Crystal; Case; Theory; Remark; Result
β-Si3N4(0001) surface with 6.0 NH2 and 6.0 NH groups per nm²; "surface N atom (bonded to 2 H and Si, and to Al of the adsorbate; donating an H bond to N; level with the adsorbate-free surface's top heavy atom; one of 2 alike) beside the adsorbed product of the step N-AlMeCl* + NH3 → N-AlCl(NH2)* + CH4 (earlier: AlMe2Cl monomer binds at N-H and loses Me as CH4), 0.67 nm⁻² coverage"; r²SCAN ΔSCF on r²SCAN+rVV10 geometries; "its lab check passed, but had no case like this; the product may have lower forms"; "core-level N 1s binding energy (from the vacuum level of the adsorbate-free surface, calibrated to one measured line) 402.71 eV; core-level N 1s binding-energy shift (relative to the substrate's own line) 2.29 eV; initial-state part of the N 1s shift (relative to the substrate's own line) 1.50 eV; final-state (screening) part of the N 1s shift (relative to the substrate's own line) 0.79 eV"
1 ML H(fcc)/Ru(0001); "N atom (in C8H25MoN4; bonded to 2 C and Mo; N-C 1.45 Å, N-Mo 2.02 Å) of reacted Mo(NMe2)4 (turned into C8H25MoN4 (with H from the slab, on Ru)), 0.99 nm⁻² coverage"; r²SCAN ΔSCF on r²SCAN+rVV10 geometries; "its lab check passed, but had no case like this; other products may be lower"; core-level N 1s binding energy (from the Fermi level, calibrated to one measured line) 397.60 eV
silanol-terminated α-quartz SiO2(0001) slab (geminal SiOH: 9.7 nm⁻²); "N atom (in NH; bonded to H, and to O and Si of the surface) of reacted NH (turned into H2NO (with OH from the slab, on Si)), 0.70 nm⁻² coverage"; r²SCAN ΔSCF on r²SCAN+rVV10 geometries; "its lab check passed, but had no case like this; other products may be lower"; core-level N 1s binding energy (from the vacuum level of the adsorbate-free surface, calibrated to one measured line) 405.74 eV
pristine (0001) facet of α-phase Al2O3; "N atom (in C9H24HfN3; bonded to 2 C and Hf, and to Al of the surface; one of 2 alike) of the adsorbed product of the step Hf(NEtMe)4 → Hf(NEtMe)3* + NEtMe*, 0.73 nm⁻² coverage"; HSE06 ΔSCF on r²SCAN+rVV10 geometries; "its lab check passed, but had no case like this; the product may have lower forms"; core-level N 1s binding energy (from the vacuum level of the adsorbate-free surface, calibrated to one measured line) 403.63 eV